Calculated properties

Calculations on NbZr₃C₂N₂ [P6̄m2, No. 187] with PET-OMat-S (machine-learned potential) yield a formation energy of -1.20 eV per atom.
With r2SCAN meta-GGA, we obtain for an iron dopant on a nickel site (site 4 of 4) in Sn₂Ni₉Sb [P4/mmm, No. 123] (sublattice concentration 1/36) a ΔE_sub of 0.64 eV.